Calculated properties

r2SCAN meta-GGA predicts that SnIr2Ca8 [No. 5] has a single-crystal elastic constant C46 of 1.9 GPa.